First-principles data

| Crystal | System | Functional | Remark | Mean nearest-neighbor cation–anion distance in cation layer 1 from the surface (two-face average) [Å] | Mean nearest-neighbor cation–anion distance in cation layer 2 from the surface (two-face average) [Å] | Mean nearest-neighbor cation–anion distance in cation layer 3 from the surface (two-face average) [Å] |
|---|---|---|---|---|---|---|
| isolated slab of 6 cation layers cleaved from bulk brookite TiO<sub>2</sub> parallel to (100) | indexed in a 9.2 × 5.4 × 5.1 Å basis, double-sided NH<sub>3</sub> adsorption, 1 per side per 28 Å² cell | r2SCAN+rVV10 | not checked against measurements | 1.895 | 1.940 | 1.944 |